Computed values

When monoclinic CuWO3F2 [#11] is calculated with r2SCAN+U, the K0 is 84 GPa.